Pd8Mn2Nb (C2/m, No. 12) by r²SCAN => states at the Fermi level 0.49 per eV per atom
ZrFe6Sn6 (P6/mmm) by r²SCAN => shear modulus 67.0 GPa, Young's modulus 168 GPa, Poisson ratio 0.26, density 8.50 g/cm³, hydrostatic bulk modulus 114 GPa, universal anisotropy index 0.28
NiFe6Ge (C2/m, No. 12) by r²SCAN => elastic constant (C46) -41.5 GPa
Sn2MnTl3Se6 (C2/m, No. 12) by r²SCAN+rVV10 => nearest neighbours (Mn–Se) 2.70 Å, nearest neighbours (Sn–Se) 2.77 Å, nearest neighbours (Tl–Se) 3.22 Å
Pt6Mg5Sc (Cmmm, No. 65) by r²SCAN => bulk modulus 139 GPa
TiY2Rb2Se6 (C2/m, No. 12) by r²SCAN+rVV10 => field gradient Vzz (Rb) -5.33 ×10²¹ V/m², field gradient's asymmetry (Rb) 0.27, quadrupole coupling size (Rb) 17.2 MHz, highest NQR line (Rb) 8.71 MHz, field gradient Vzz (Y) 1.05 ×10²¹ V/m², field gradient's asymmetry (Y) 0.17
Zn5Ir3 (I4/mmm, No. 139) by r²SCAN => mean Bader charge (Ir) -0.81 e, mean Bader charge (Zn) 0.48 e
InIr2La5 (I4/mcm, No. 140) by r²SCAN => magnetisation 0.044 T, spin polarisation at Fermi level -5 %
Zn4AgIrLa2 (Amm2, No. 38) by r²SCAN => energy of formation -0.4 eV per atom
GaTiSb (P4/nmm, No. 129) by r²SCAN => mean Bader charge (Ti) 1.23 e, mean Bader charge (Ga) -0.38 e, mean Bader charge (Sb) -0.85 e
KCuPaS4 (P21/m) by HSE => calculated band gap 0.0 eV
Na4NiSeO6 (C2) by r²SCAN+U => energy of formation -1.5 eV per atom
ScTlGeI6 (P312, No. 149) by r²SCAN+rVV10 => energy of formation -0.9 eV per atom
Ni12U2P7 (P-6, No. 174) by r²SCAN => states at Fermi level with spin-orbit coupling 0.72 per eV per atom
Mn2La3Sb3O14 (R-3m, No. 166) by r²SCAN+U => mean Bader basin volume (La) 17.9 Å³, mean Bader basin volume (Mn) 10.9 Å³, mean Bader basin volume (Sb) 9.1 Å³, mean Bader basin volume (O) 13.7 Å³
Na4Rh3IrSe8 (R-3m) by r²SCAN => mean Bader basin volume (Na) 9.6 Å³, mean Bader basin volume (Rh) 15.9 Å³, mean Bader basin volume (Ir) 17.9 Å³, mean Bader basin volume (Se) 27.8 Å³